Simulation summary

crystal  symmetry  system  method  remark  result
BiLi6Sb  Pmmn, #59  2/2 SL  PBEsol0  -  calculated band gap 1.60 eV
Al6CuPdBa2  R-3m, #166  -  hybrid DFT (HSE06)  -  formation energy from the elements -0.41 eV/atom
CaRbH2F  P4/mmm, #123  -  DFT (r2SCAN)  -  average electron effective mass 0.50 m₀
NbRhSn  F-43m  -  hybrid DFT (HSE06)  -  calculated min. direct gap 1.568 eV
NbTi2CN2  Imm2, #44  -  AM05  -  electronic density of states near the Fermi level (within about 0.2 eV) 0.372 states/eV per atom
RuCo3GeSi3  R3, #146  -  DFT (PBEsol)  -  polycrystalline transverse sound velocity 3.628 km/s; Debye temperature from elastic wave velocities 533.8 K
Ba10CaLa  I4/mmm  -2% biaxial strain in the (100) plane  DFT (PBEsol)  -  min. optical phonon freq. at Γ (imag. as negative) 23.30 cm^-1
ZnCd3SSe2Te  Cm  -  PET-OMat-S (machine-learned potential)  without LO-TO splitting  maximum zone-center phonon frequency (no LO-TO splitting) 249 cm^-1
Na2CN2  C2/m, #12  -  hybrid DFT (HSE06)  -  unit-cell parameter a 5.017 Å; lattice parameter b 4.988 Å; unit-cell edge length c 5.626 Å; calculated density 2.175 g/cm³; average nearest-neighbor distance 1.701 Å; lattice parameter β (conventional cell) 111.1 deg
MgCs2Br4  I4/mmm, #139  -  DFT (PBEsol)  -  modulus of rigidity (Hill average) 7.55 GPa; E_Hill 19.78 GPa; C11 33.76 GPa; C12 8.48 GPa; C13 9.64 GPa; C33 32.83 GPa
IrAg3  Cmmm  on the lattice of IrRh3  DFT (r2SCAN)  -  e-ph coupling constant 0.248; electronic mean free path at T = 300 K 16.43 nm
Sr2Ba2P2O  I4/mmm, #139  -  DFT (r2SCAN)  -  mean atomic volume 28.5 Å³/atom